First-principles data

Crystal & Space group & Case & Method & Remark & Result \\
\hline
β-gallium(III) oxide & No. 12 & defect pair of a beryllium atom occupying a gallium lattice site and a lithium atom occupying a gallium lattice site, charge -2, spin 1/2, on the Ga site with 4 O at a mean 1.84 Å and the Ga site with 6 O at a mean 2.00 Å, about C1 symmetry, nucleus: O with 1 Be at 1.69 Å, 1 Ga at 1.88 Å and 1 Li at 2.26 Å, with the most spin & HSE06 & - & isotropic hyperfine parameter a for ¹⁷O -54.3 MHz; anisotropic part b of the ¹⁷O hyperfine interaction (A∥ = a_iso + 2b) -132 MHz; ¹⁷O quadrupolar coupling constant CQ -13.5 MHz; asymmetry parameter η 0.47; Voronoi spin population of the atom 0.869 electrons; spin-up minus spin-down s occupation in the atom's PAW sphere 0.013 electrons \\
unsupported 6-cation-layer (100) slab cleaved from ferroelectric o-HfO₂ (Pca21) & - & polar axis c, 1×2 cell, bare, doped with 1 N for O and 1 F for O per 51 Å² cell, dopants in the middle layers & PBEsol on r2SCAN+rVV10 geometries & not checked against measurements; the doped film is only metastable & N substitution energy, HF and NH₃ consumed and H₂O produced 1.904 eV per N; unsigned change in vacuum-level step relative to the undoped film 0.10 eV \\
Re single atom on a free-standing 1H-MoSe₂ monolayer with a single O-for-Se substitution in the top Se layer & - & in its adsorbed configuration, reached from the upper face & r2SCAN+rVV10 & - & electrons lost by Re according to Bader charge analysis 0.59 e; Hirshfeld moment on Re 0.71 μ_B; net magnetic moment (spin) 1 μ_B; closest Re–O distance 2.15 Å; closest Re–Mo distance 2.23 Å; closest Re–Se distance 2.34 Å \\
non-crystalline Ga-Zn oxide of metal composition Ga:Zn = 5:1 & - & O atom (bonded to 3 Ga at 1.85 to 2.04 Å), no defects, quench #7 & r2SCAN with semicore states & such values missed their lab check; a learned potential made the glass & ¹⁷O quadrupolar coupling constant C_Q 6.33 MHz \\
AlSc & No. 221 & lanthanum diffusion by exchange with a vacancy, initial configuration La on Al site plus V(Al), ground-state pair has La shifted to the Sc site & r2SCAN & not checked against measurements; may not be converged with the cell's size; the host rearranges differently round the pair and the lone vacancy & solute–vacancy binding energy (positive = attractive) 1.21 eV \\
Si at the Σ5 (001) twist grain boundary in fcc Cu & - & substituting for Cu, 1.56 solute atoms per nm² & r2SCAN + Landauer transport & this method missed its lab check on pure metals' clean boundaries; may not be converged & increase in resistance-area product over the clean boundary 0.058 fΩ m²; AR 0.216 fΩ m²; mean probability of electron backscattering at the interface 19.3 %; Landauer conductance per unit area 0.8932 ×10¹⁵ S/m² \\
displacement of H₂O from [Rh(NH₃)₂(H₂O)₄]³⁺ by NH₃ to form [Rh(NH₃)₃(H₂O)₃]³⁺ in aqueous solution & - & - & DLPNO-CCSD(T)/CBS//B3LYP-D4 plus ωB97M-V/SMD solvation with no outer waters & the same calculation in ωB97M-V/SMD missed its lab check; the method's mean absolute error on like measurements is 9.5 log units & log10 K_assoc at T = 25 °C 13.0 \\
SiMe3(NMe2) adsorbed on bare Ge(111), with adatoms and rest atoms (2×2) & - & molecular adsorption, coverage 0.60 nm⁻² & r2SCAN+rVV10 & - & surface distortion energy 0.08 eV; adsorbate strain energy (distortion/interaction analysis) 0.14 eV; adsorbate-slab interaction energy, excluding deformation energies -1.20 eV; E_ads,nl (nonlocal dispersion part of the adsorption energy) -0.38 eV \\
β-silicon nitride & - & niobium atom occupying a silicon lattice site, charge 0, spin 1/2, about Cs symmetry, nucleus: Si with 4 N at 1.69 to 1.77 Å, 2.97 Å from the atom with the most spin & DD-PBE0 on HSE06 geometries & - & Voronoi spin population of the atom 0.010 electrons \\
an intermediate of the gas-phase ligand exchange TiHBr3 + BH3 → TiH2Br2 + BH2Br & - & singlet, with both the old and the new bonds & PW6B95-D3(BJ)//ωB97X-D3(BJ) & not checked against measurements & ΔH(298 K) relative to separated reactants -102.4 kJ mol⁻¹ \\
S substituting for Si, plus added H, near the interface of the HfO₂/SiO₂ stack on Si₀.₇₅Ge₀.₂₅(001) strained to Si & - & 2.5 Å deep in Si₀.₇₅Ge₀.₂₅, from interface 1 at its top (001) face bordering SiO₂ & r2SCAN & one site in one model; not checked against measurements & binding energy of H relative to a free H atom (positive if bound), charge state 0 before and after binding 2.84 eV; binding energy with respect to free atomic hydrogen for a Fermi level at the Si₀.₇₅Ge₀.₂₅ conduction-band edge (positive means favourable) 2.84 eV \\
R3m-phase InGaZnO₄ doped on the Zn site at La/(La + Zn) = 11.1 at.% (1.4×10²¹ La atoms/cm³) & - & crystal with separate Ga and Zn layers, neutral dopants in a periodic supercell, undoped r2SCAN lattice parameters, without SOC & LAK on r2SCAN geometries & the same calculation in HSE06 missed its lab check & Fermi energy measured from the top of the valence band 3.486 eV; doping-induced increase in optical bandgap 1.519 eV; electron optical mass 0.473 mₑ; unscreened plasma frequency 1.99 eV \\
B3 aluminum arsenide & - & defect pair of an oxygen atom occupying an arsenic lattice site and hydrogen at an interstitial site, charge +2, atom: O with 1 H at 0.98 Å and 2 Al at 1.93 Å, part of the defect & r2SCAN & - & ground-state Bader charge of O -1.52 e \\
CH₂ adsorbed on the Mo(110) surface with 2.3 preadsorbed Cp ligands per nm² & - & periodic surface cell of 1.75 square nanometres & optB88-vdW//rev-vdW-DF2 & the same calculation in rev-vdW-DF2 missed its lab check on clean surfaces; the clean surface's cell may differ in width & change in adsorption energy relative to the clean surface (positive = weaker binding) -0.05 eV \\
TiAl₂ & No. 65 & defect pair of carbon at an interstitial site and an aluminum vacancy, vacancy on the 2d Al site, in a hole beside the vacant site, with the a axis shorter than b & PBEsol & not checked against measurements; probably only metastable against splitting into two defects & formation energy above that of the most favorable C site, at the Al-rich extreme where the formation energy of a native defect falls to zero 2.45 eV; formation energy above that of the most favorable C site, at the Ti-rich extreme where the formation energy of a native defect falls to zero 1.72 eV; formation energy relative to the most stable C site, at the midpoint of the chemical potential range 2.08 eV \\
Ca-substituted wurtzite ZnO (8.33% cation-site substitution) & - & (0001) film, -2% biaxial strain, one Zn₄₄Ca₄O₄₈ SQS, lowest-barrier unconstrained switching path found, 48 f.u. & HSE06 on r2SCAN+rVV10 geometries & not checked against measurements & ferroelectric switching barrier 51.9 meV per formula unit \\
reaction Ni(EtCp)2(g) + 4 AlH3(N(CH3)3)(g) → NiAl3(s) + Al(EtCp)(g) + EtCpH(g) + 4 N(CH3)3(g) + 11/2 H2(g) & - & EtCpH: 1-ethylcyclopentadiene & r2SCAN+rVV10//rev-vdW-DF2 & this method missed its lab check, putting depositions too far uphill & ΔE_rxn (electronic) -1.05 eV; ΔrG at 200 °C, pi = 1 bar for every gas -5.05 eV; ΔrG at 300 °C, pi = 1 bar for every gas -5.83 eV; ΔrG at 400 °C, pi = 1 bar for every gas -6.63 eV \\
titanium disilicide (TiSi₂) & No. 70 & freestanding 2.98-nm-thick (001)-oriented thin film, axes chosen so that a < b < c, 14-atomic-layer slab, ordered fluorine overlayer on the upper surface, coverage 5.1 atoms nm⁻², 300 K, current in the [11̄0] direction & RPBE on rescaled r2SCAN geometries & not checked against measurements & ballistic conductance per unit width at E − EF = -0.2 eV 20.1 G₀/nm; ballistic conductance per unit width at E − EF = -0.1 eV 19.3 G₀/nm; ballistic conductance per unit width at E − EF = +0.1 eV 16.7 G₀/nm; ballistic conductance per unit width at E − EF = +0.2 eV 16.8 G₀/nm \\
AlN(10-10), with one OH on each top Al and one H on each top N & - & band of the antisymmetric C-H stretch of CH3 bonded to N (the lower in wavenumber of 2 such; 5 modes per cell) at the reacting site after the step O-H* + Hf(NMe2)4 → O-Hf(NMe2)3* + HNMe2, 0.9 nm² cell & r2SCAN+rVV10 & noisy force constants; the product may have lower forms & ω_harm (lowest mode of the band) 2921 cm^-1; highest harmonic frequency in the band 2966 cm^-1; band position in the harmonic approximation with the electric vector perpendicular to the surface 2950 cm^-1; harmonic IR band position for light polarized parallel to the surface 2937 cm^-1 \\
unsupported 10-cation-layer (111) slab cleaved from ferroelectric o-Hf₀.₅Zr₀.₅O₂ (Pca21) & - & P along c, Hf and Zr ordered on alternate planes, F⁻ adsorption on the positive side and F-for-O substitution on the negative side, 1 of each per 45 Å² & r2SCAN+rVV10 & not checked against measurements; the k-mesh can miss a band edge & E_vac − E_CBM(bulk) at the positive polar face 3.27 eV; χ (bulk CBM, P⁻ surface) 2.43 eV \\
reaction Al(CH3CH(CH2)CH3)2(dmap)* → Al(CH3CH(CH2)CH3)2* + dmap* on Al/Cu-terminated η2-CuAl(001) (axes b < c < a) & - & dmap: 1-dimethylamino-2-propoxide & harmonic transition-state theory on r2SCAN+rVV10//rev-vdW-DF2 & the same calculation in rev-vdW-DF2 missed its lab check on barriers; the barrier may be far too high, as the path may not begin at the reactant's lowest pose & log₁₀ of the forward rate constant kf (s⁻¹) at 200 °C -3.6; log₁₀ of the forward rate constant kf (s⁻¹) at 300 °C -0.4; log₁₀ of the forward rate constant kf (s⁻¹) at 400 °C 1.8; common logarithm of the rate constant of the back reaction in s⁻¹ per site, at 300 °C and unit coverages 3.5; log10 of the probability of reaction per surface impingement from the gas at 300 °C 0.0 \\
CH₃OH* → CH₂OH* + H* on Ru(0001) with 1.3 hfac ligands per nm² preadsorbed & - & 1.59 nm² cell, hfac: hexafluoroacetylacetonate & harmonic transition-state theory on rev-vdW-DF2 & this method missed its lab check on clean surfaces' barriers & log₁₀ of the forward rate constant kf (s⁻¹) at 200 °C 5.6; log₁₀ of the forward rate constant kf (s⁻¹) at 300 °C 6.7; log₁₀ of the forward rate constant kf (s⁻¹) at 400 °C 7.5; common logarithm of the rate constant of the back reaction in s⁻¹ per site, at 300 °C and unit coverages 4.6 \\
ordered Mg₀.₂₅Zn₀.₇₅Se & No. 215 & boron atom occupying a zinc lattice site, chemically ordered alloy, elemental reservoirs (Δμi = 0 for all species) & rev-vdW-DF2 with HSE06 band edges & not checked against measurements & defect formation energy at mid-gap 2.17 eV; equilibrium charge state for a mid-gap Fermi level 1 e \\
atomic N adsorbed on bare 4H-SiC(11-20) & - & coverage 0.93 per nm² & r2SCAN+rVV10 & a bond of the surface opens & Bader net charge on the adsorbed molecule or its fragments -1.98 e; ΔE_vac on adsorption 0.08 eV; absolute value of the Hirshfeld magnetic moment on the adsorbate 0.17 μ_B \\